formula & system & theory & remark & log10 of the uptake rate on Ru(0001) over that on H-terminated SiC (150 °C) & log10 of the uptake rate on Ru(0001) over that on H-terminated SiC (250 °C) & log10 of the uptake rate on Ru(0001) over that on H-terminated SiC (350 °C) \\
\hline
bare Ru(0001) versus 4H-SiC(0001), with one H on each top Si atom & initial uptake of bis(ethylcyclopentadienyl)ruthenium after the inhibitor aniline (100 Pa; a full layer wherever it stays), precursor partial pressure 10 Pa & transition-state theory on optB88-vdW//r²SCAN+rVV10 (no better than guessing on published processes) & r2SCAN+rVV10 missed its lab check on sticking probabilities; first steps on ideal surfaces, not a film's selectivity; this approach missed its lab check on selectivity; uptake on H-terminated SiC is rough; uptake on Ru(0001) may be too high & 33.5 & 27.9 & 24.1 \\